DFT results

| crystal | system | method | remark | result |
|---|---|---|---|---|
| I-substituted CdTe (F-43m, 1.56% I occupancy on the Te site, 2.3×10²⁰ cm⁻³) | periodically arranged neutral impurities, cell dimensions from r2SCAN+rVV10 for the undoped crystal, no spin-orbit interaction | r2SCAN | not checked against measurements | impurity scattering potential for electrons (rms matrix element times cell volume) at q = 0.42 Å⁻¹ and 0.82 eV from the conduction band edge 68 eV Å³ |
| Cl-doped cubic SrTiO3 (Pm-3m) with 4.17% of the O sites substituted (2.1×10²¹ cm⁻³) | periodically repeated neutral dopants, lattice constants fixed at the undoped r2SCAN values, no SOC | r2SCAN | not checked against measurements; forms that distort the whole host were lower | impurity scattering potential for electrons (rms matrix element times cell volume) at q = 0.80 Å⁻¹ and 0.09 eV from the conduction band edge 33 eV Å³ |